## Co2F5 (Cc, monoclinic)
r²SCAN+U results
antiferromagnetic transition temperature: 46 K
mean-field critical temperature: 98 K
θ_CW: -134 K

## CoCO3 (Cmcm, orthorhombic)
r²SCAN+U results
antiferromagnetic transition temperature: 47 K
mean-field critical temperature: 63 K
θ_CW: -28 K
energy span of the magnon dispersion: 14 meV
maximum magnon velocity v_max: 4.4 km/s
minimum spin-wave velocity: 2.6 km/s
experimental value: CoCO3 (R-3c): Néel temperature = 18 K, Curie-Weiss temperature = -52 K